Computed values

* ordered BaSe1.5S0.5 (space group P1), neutral V_Ba defect (site 2 of 2), 36-atom supercell, elemental reference states: MACE-MPA-0 (machine-learned potential) energy of formation 5.38 eV
* Ca3Mg7Ag4 (space group C2/m), neutral V_Ca defect (14-fold site), 42-atom supercell, elemental reference states: DFT-r2SCAN energy of formation 1.92 eV
* Rb5NaO2Te (space group P4/mmm), neutral V_Rb defect (14-fold site), 36-atom supercell, elemental reference states: DFT-PBEsol energy of formation 1.92 eV
* TaNbMoAl9 (space group Fmm2), neutral H_i defect, 36-atom supercell, elemental reference states: PET-OMat-S (machine-learned potential) energy of formation 1.02 eV
* ScTaRuIr (space group F-43m), neutral V_Ta defect, 32-atom supercell, elemental reference states: optB88-vdW (remark: doubtful: it includes the strain energy of another functional's geometry) energy of formation 0.88 eV
* Sr2CaPt8Pd (space group C2/m), neutral Sr interstitial, 36-atom cell, from the pure elements: MACE-MPA-0 (machine-learned potential) energy of formation 1.61 eV
* Hf2AgCu (space group P4mm), neutral V_Cu defect, 32-atom supercell, elemental reference states: SevenNet-l3i5 (machine-learned potential) energy of formation 1.01 eV
* Na2ZnO2 (space group P21/c), neutral V_Na defect (site 1 of 2), 40-atom supercell, elemental reference states: DFT-PBEsol energy of formation 2.83 eV
* Nb2Mo3S7Se3 (space group Cm), neutral S-on-Mo antisite (next to 4 S and 2 Se), 45-atom cell, from the pure elements: r²SCAN+D3(BJ) energy of formation 5.27 eV
* SrYCuS3 (space group Cmcm), neutral V_Y defect, 36-atom supercell, elemental reference states: DFT-PBEsol energy of formation 7.84 eV
* SiC (space group Amm2), neutral V_C defect (next to 4 Si), supercell of 48 atoms, under carbon-rich conditions: AM05 (remark: doubtful: it includes the strain energy of another functional's geometry) energy of formation 1.44 eV
* ScCo2In (space group P4/mmm), neutral In_Sc defect, 32-atom supercell, elemental reference states: DFT-PBEsol energy of formation 1.27 eV